Simulation summary

Within optB88-vdW//rev-vdW-DF2, Hf(NH)Br* → Hf(HBr)N* on Hf/N-terminated HfN(100) (remark: the same calculation in rev-vdW-DF2 missed its lab check; the path's real top is probably higher; only an estimate, as no saddle converged) is found to have a forward activation barrier from the adsorbed reactant of 3.43 eV.